First-principles data

compound & space group & method & average volume per atom [Å³ per atom] \\
\hline
HfSe3 & P21/m & HSE06+D3 & 22.3 \\
Rb6Ba2Pd & P-3m1 & r²SCAN+rVV10 & 72.4 \\